We ran rev-vdW-DF2 on NiPb₄ (Fmmm) and found that its density of states N(E) averaged over approximately E_F ± 0.4 eV is 0.600 states/eV per atom. We ran HSE06 hybrid DFT on ordered Ge₀.₃₇₅Si₀.₆₂₅ (R3m) (under uniaxial strain of -0.8% in the [0001] direction) and found that its calculated smallest valence-to-conduction band gap at the same k-point is 1.480 eV, its E(ε) − E(0) is 0.763 meV per atom and its σ (uniaxial, tension positive) is -1.451 GPa. We ran DFT (PBEsol) on Sc₂NiIn (P4/mmm) and found that its C13 is 77.59 GPa, its C33 is 116.8 GPa, its C44 is 55.13 GPa, its polycrystalline Poisson's ratio ν (Hill average) is 0.299, its polycrystalline longitudinal sound velocity is 5.034 km/s and its polycrystalline transverse sound velocity is 2.696 km/s. We ran r2SCAN meta-GGA on MoTaO₄ (P4̄2₁m) and found that its D_calc is 8.282 g/cm3, its average distance from each atom to its closest neighbor is 1.981 Å, its a-axis lattice constant is 4.868 Å, its lattice parameter c is 5.768 Å and its mean Ta-site bond distance (CN = 6) is 2.037 Å.